Within PBEsol ΔSCF on r2SCAN+rVV10 geometries, an O atom (in CO2; bonded to C) of reacted CO2 (turned into C2H3O2 (with CH3 from the slab, on Si)) on amorphous SiO2 with a surface Si-CH3 density of 4.1 nm⁻² (θ = 0.69 nm⁻²) (remark: its lab check passed, but had no case like this; one small patch, and a learned potential made the glass; other products may be lower) is found to have an O 1s BE (vs. E_vac of the adsorbate-free surface, one-point calibration to experiment) of 536.94 eV and an O 1s binding energy shift relative to the substrate peak of -0.36 eV.